DFT results

Crystal, Method, G0W0 electron lifetime at 15 eV above the CBM [fs]
wurtzite-stannite Li₂CdGeS₄, G₀W₀@r²SCAN, 0.75